formula & space group & case & theory & result & expt. \\
\hline
silica sodalite (SiO$_{2}$) & Im-3m & - & DD-r²SCANH & theoretical band gap 10.88 eV & SiO2 (amorphous, fused silica): band gap = 9.0 eV (298 K) \\
NbV$_{3}$C$_{2}$ (211) surface & Imma & - & DFT-r2SCAN & work function 3.45 eV & - \\
Ag$_{7}$MnGaSn$_{3}$Te$_{4}$Se$_{8}$ & P1 & - & r²SCAN+rVV10 & shear modulus 11 GPa; Young's modulus 29 GPa & - \\
Zn2TiO4 & P4122 & - & DFT-r2SCAN & formation energy -2.36 eV per atom & formation enthalpy = -1649.8 kJ/mol (tetragonal, 298 K) \\
LaCuSb$_{2}$ & P4/nmm & - & DFT-r2SCAN & density 7.01 g/cm³; energy above competing phases 144 meV/atom; cohesive energy 3.92 eV/atom; states at Fermi level 0.38 per eV per atom & - \\
MoTc$_{2}$Si & Fm-3m & ion: H, by: interstitial, directions: 1 & a learned potential (on structures that it relaxed and DFT didn't) & migration barrier for interstitial H along the easiest path, by a learned potential 0.17 eV & - \\
W$_{3}$Ge & I4/mmm & - & r²SCAN+rVV10 & shear modulus 123 GPa; Young's modulus 315 GPa & - \\
BaSc$_{8}$SnSb$_{4}$Te$_{5}$ & P2/m & - & DFT-r2SCAN & volume 29.3 Å³ per atom & - \\
Ag$_{2}$Pd$_{2}$O$_{7}$ & Fd-3m & - & DFT-r2SCAN & magnetic moment 0.11 μB per atom & - \\
MnFe$_{6}$Co (203) surface & P4/mmm & - & DFT-r2SCAN & surface energy 2.52 J/m² & - \\
Mg$_{2}$SnSiP$_{4}$ & I-4 & aluminum on the silicon site (Al$_{Si}$) & the study of a defect in HSE06 (with r²SCAN+rVV10's lattice and size correction) & defect's donor level by HSE06, below the conduction-band bottom 1.92 eV; defect's acceptor level by HSE06, above the valence-band top 0.41 eV; defect's deepest level by HSE06, from the nearer band edge 0.41 eV & - \\
SmAlO3 & Pnma & (001) surface & DFT-r2SCAN & surface energy 1.81 J/m² & - \\
Sr$_{2}$LaAlO$_{5}$ & C2 & - & DFT-HSE06 & magnetic moment 0.00 μB per atom & - \\
Mg$_{2}$HgZn$_{2}$S$_{5}$ & C2 & - & DFT-HSE06 & theoretical least direct gap 3.04 eV & - \\
AlTaO$_{4}$ & I4$_{1}$md & - & r²SCAN+rVV10 & theoretical band gap 3.20 eV & - \\
RbY2ThSb2Te2 & R-3m & - & r²SCAN+rVV10 & density 6.13 g/cm³; energy above competing phases 14 meV/atom; cohesive energy 4.75 eV/atom; states at Fermi level 0.23 per eV per atom & - \\